Task: estimate the r2SCAN+rVV10 result for a freestanding (100)-oriented monoclinic ZrO₂ (P21/c) thin film with a thickness of 6 cation layers (with 1 × (O replaced by 2 F) on each face per 28 Å² cell) (remark: not checked against measurements).
Answer: ⟨d_bond⟩ in cation layer 1 from the surface (both faces averaged) 2.085 Å, ⟨d_bond⟩ in cation layer 2 from the surface (both faces averaged) 2.142 Å and ⟨d_bond⟩ in cation layer 3 from the surface (both faces averaged) 2.143 Å